1. NaHSe in P21/m: LDA B_0 25 GPa